First-principles data

Formula; Space group; Case; Functional; Electronic DOS in a window of about ±0.4 eV centered on the Fermi energy [states/eV per atom]
orthorhombic Ti3GaC; Cmmm; point defect Va_Ga×, cell size N_atoms = 30; r2SCAN; 0.696